Computed values

oxygen vacancy with incorporated hydrogen near the interface between amorphous SiO2 and the amorphous InGaZnO4 beneath it, 5.6 Å into the a-SiO2 from interface 2
functional: DFT (r2SCAN)
remark: one site in one model; the passivant doesn't stay bonded at the defect; not checked against measurements
binding energy (positive if bound) relative to interstitial H 4.1 Å into the amorphous SiO2, Fermi level at the VBM of amorphous InGaZnO4: -0.86 eV
E_b(H) referenced to H interstitial 4.1 Å inside a-SiO2, bound > 0, E_F = midgap of a-InGaZnO4: -0.86 eV